DFT results

Crystal & Theory & Remark & Rate per path of hopping in the easiest direction (25 °C) [s⁻¹] & Rate per path of hopping in the easiest direction (100 °C) [s⁻¹] & Rate per path of hopping in the easiest direction (250 °C) [s⁻¹] & Rate per path of hopping in the easiest direction (400 °C) [s⁻¹] \\
\hline
individual Ru atom on the (110) surface of Ir & transition-state theory on PBEsol & the same calculation in r2SCAN+rVV10 missed its lab check on barriers; functionals disagree on its spin & 0.036 & 18 & 23000 & 1.2e+06 \\